Calculated properties

At the rev-vdW-DF2 level, the band of the rock of CH2 bonded to C and N (mixed with the rock of CH3 bonded to C; 2 modes per cell) at the reacting site after the step O-H* + SiMe3(NEt2) → O-SiMe2(NEt2)* + CH4 on SiO2(101) (α-cristobalite, 4.9 single silanols/nm²) (1.6 nm² cell) (remark: such values missed their lab check in r2SCAN+rVV10; the product may have lower forms) shows a mean harmonic wavenumber weighted by IR intensity of 778 cm^-1.
At the r2SCAN+rVV10 level, the etch step XeF2(g) → 2 F (each on 1 Ta) + Xe (on 1 Ta) (XeF2 breaking its Xe-F bond) on TaC (100) surface, no adsorbates (1.29 nm² cell) shows a ΔZPE of reaction (separated reactants → product) of 0.04 eV.